DFT results

r2SCAN+rVV10 run on FeIn2S4 [I-42m] finished: maximum site-projected spin moment = 3.381 Bohr magnetons